Calculated properties

Within r²SCAN+rVV10, Si(111) (Fd-3m) with a CaZn2P2(0001) (P-3m1) overlayer is found to have a shortest interfacial contact distance of 2.43 Å.

Within r²SCAN+rVV10, P4/nmm Ba2OTe(001) on P3221 SiO2(10-11), fit 2 is found to have a shortest interfacial contact distance of 2.36 Å.

Within r²SCAN+rVV10, ThSiO4(110) (I41/amd) with a Zn(0001) (P63/mmc) overlayer, coincidence cell 2 is found to have a shortest interfacial contact distance of 2.13 Å and an interface dipole potential of 0.502 eV.

Within r²SCAN+rVV10, ZnSe(110) (F-43m) with a TaB2(0001) (P6/mmm) overlayer is found to have a shortest interfacial contact distance of 2.51 Å and an interface dipole potential of 0.828 eV.

Within r²SCAN+rVV10, CuSbS2(001) (Pnma) with a CuMnAs(100) (P4/nmm) overlayer is found to have a shortest interfacial contact distance of 2.29 Å and an interface dipole potential of -0.662 eV.

Within r²SCAN+rVV10, P-3m1 PtSe2(0001) on F-43m BP(111)B is found to have a shortest interfacial contact distance of 3.17 Å and an interface dipole potential of -0.687 eV.

Within r²SCAN+rVV10, RbHoS2(0001) (R-3m) with an InN(0001)A (P63mc) overlayer is found to have a shortest interfacial contact distance of 2.77 Å.

Y6WO12(11-20) (R-3) with a La(0001) (P63/mmc) overlayer was studied in r²SCAN+rVV10, where its shortest interfacial contact distance equals 2.29 Å and its interface dipole potential equals 2.60 eV.